DFT results

formula  system  functional  remark  calculated band gap [eV]
5-layer stack of BN in Ab Bc Cb Bc Ab stacking  sites lettered from the bottom, anions in capitals  LDA  not checked against measurements  3.9